DFT results

formula, space group, case, theory, remark, result
CaTiO2Te, P3m1, -, PBEsol, doubtful: it includes the strain energy of another functional's geometry, E_f -2.4 eV atom⁻¹
In3Al2P5, Imm2, -, SevenNet-0 (machine-learned potential), -, bulk modulus B0 66 GPa
Ge2 Ni1 Pt1(010) surface, Pmc21, film thickness 6.0 Å, PBE, -, workfunction 4.7 eV
As1 Cu1 Si1 Zr1, P4/nmm, "substitutional germanium on the arsenic site (GeAs), sublattice concentration 1/8", PBE, -, average DOS within approximately ±0.4 eV of the Fermi level 0.206 states/eV per atom
ScGaAlN3, P3m1, -, PBE, -, calculated largest energy gap near the Fermi level 2.538 eV; calculated ε(lowest unoccupied) − ε(highest occupied) 2.538 eV
Nb2 O6 Sr1 Ta1, Amm2, -, r²SCAN+SOC, "doubtful: the average over energy may be far from the value at the Fermi level itself, and can even change the other way", average DOS within approximately ±0.4 eV of the Fermi level 0.279 states/eV per atom
Ge1 Se8 Sn3, C2/m, "neutral tin vacancy (VSn) (site 1 of 2), calculated in a cell of 24 atoms", PBE+D3(BJ), -, mean outward relaxation of the nearest neighbours around the defect -0.340 angstrom; maximum host-atom displacement 0.851 angstrom
Mo1 Se3 Te1 W1, P3m1, "neutral molybdenum vacancy (VMo) (next to 6 Se), calculated in a cell of 36 atoms", SCAN, "doubtful: the moment doesn't fit the electron count, so bands are partly filled on this k-mesh", total spin moment ms of the cell 1.123 μB; maximum spin magnetic moment on a single atom 0.132 μB
Al1 N4 Sc1 Y2, R3m, -, PBE, -, Hill shear modulus 101.0 GPa; Hill Young's modulus EH 254.9 GPa; elastic tensor component C11 318.9 GPa; elastic tensor component C12 125.6 GPa; elastic tensor component C13 85.92 GPa
4Ha-niobium diselenide, -, "substitutional iodine on the selenium site (ISe) (site 2 of 4), sublattice concentration 1/24", PBE+D3(BJ), -, "length of lattice vector a 3.432 angstrom; cell length c 24.74 angstrom; doped-site bond distance d_avg, averaged over the 3 nearest neighbours 2.806 angstrom; change in cell volume per atom 1.408 %"
Ge3 Ti5, P63/mcm, -, PBEsol, -, average DOS within approximately ±0.4 eV of the Fermi level 0.727 states/eV per atom
N1 Nb1 Ta1, P31m, "neutral tantalum vacancy (VTa), 27-atom supercell, elemental reference states", MACE-MPA-0 (machine-learned potential), -, defect formation enthalpy ΔHf 2.5 eV
In2 Se1 Te1, Cm, "2D slab, number of layers: 2", MACE-MPA-0+D3(BJ) (machine-learned potential), -, cleavage energy 0.3 J m⁻²
gamma-nickel(001) surface, -, film thickness 6.9 Å, PBEsol, -, mean nearest-neighbour (NN) spacing 2.407 angstrom; film thickness measured between the outermost atomic centers 5.104 angstrom; minimum interatomic distance 2.407 angstrom
PtNiGeSi, P21/m, "(010) surface, 5.4 Å film", PBE, -, surface energy per unit area 1.4 J m⁻²
Cd1 S3 Se3 Zn5, P3m1, -, LDA, -, E_f -0.7 eV atom⁻¹
Cr1 N4 Nb1 W2, P3m1, "substitutional sulfur on the nitrogen site (SN) (site 6 of 8), 4.17% S substitution", PBEsol, -, average DOS within approximately ±0.4 eV of the Fermi level 0.450 states/eV per atom
magnesium germanium nitride (MgGeN2), P3m1, "(11-20) surface plane, film thickness 8.1 Å", PET-OMat-S (machine-learned potential), -, surface energy per unit area 1.1 J m⁻²
Cd2SSe, P-4m2, "neutral Cd vacancy, 32-atom cell, from the pure elements", PBE, -, defect formation enthalpy ΔHf 3.6 eV
Rh2O3(II)-type indium(III) oxide(010) surface, -, film thickness 8.3 Å, SevenNet-0 (machine-learned potential), -, surface energy per unit area 1.1 J m⁻²
Ag1 Al3 Cu4 Pt2(010) surface, Cm, film thickness 4.2 Å, r2SCAN, doubtful, average DOS within approximately ±0.2 eV of the Fermi level 0.313 states/eV per atom
Co2 Ga3 Ir1(110) surface, P4/mmm, film thickness 6.2 Å, PBEsol, -, average DOS within approximately ±0.2 eV of the Fermi level 0.759 states/eV per atom; DOS spin polarization near EF -25.37 %; maximum spin magnetic moment on a single atom 0.378 μB
Ag1 Pt1, P4/mmm, -, EAM (force field), -, Hill shear modulus 53.27 GPa; Hill Young's modulus EH 146.3 GPa; ν_VRH 0.373; longitudinal acoustic velocity (polycrystalline average) 4.003 km/s; transverse wave speed cT in a polycrystalline solid 1.801 km/s; θD^el 243.5 K
NbWTe4, P-6m2, "neutral Nb interstitial, 24-atom cell, from the pure elements", rev-vdW-DF2, -, defect formation enthalpy ΔHf 1.2 eV
Si3 Ti1 V4(101) surface, I4/mcm, film thickness 8.5 Å, PBE, -, mean nearest-neighbour (NN) spacing 2.459 angstrom; film thickness measured between the outermost atomic centers 6.844 angstrom; minimum interatomic distance 2.391 angstrom
Bi1 Sb1 Se2 Te1, -, 2D slab, SCAN, doubtful: it includes the strain energy of another functional's geometry, E_f -0.2 eV atom⁻¹
Fe2 La1 Si2(100) surface, I4/mmm, film thickness 6.1 Å, PBE, doubtful, workfunction 3.9 eV
Bi1 Ir2 Nb1 S8, -, "neutral iridium vacancy (VIr) (site 2 of 2) in a sheet, calculated in a cell of 36 atoms", PBE0, -, ionization potential 6.6 eV
Cu1 Hf2 Pt1(110) surface, P4/mmm, film thickness 9.4 Å, r2SCAN, -, surface energy per unit area 1.7 J m⁻²
Al1 In1 N4 Sc2, Cmmm, -, SevenNet-l3i5 (machine-learned potential), -, bulk modulus B0 199 GPa
D022 niobium trialuminide(100) surface, -, film thickness 7.6 Å, PBEsol, -, workfunction 4.4 eV
titanium monosilicide (TiSi), Cmmm, "(010) surface plane, film thickness 14.6 Å", WC, doubtful: it includes the strain energy of another functional's geometry, surface energy per unit area 1.4 J m⁻²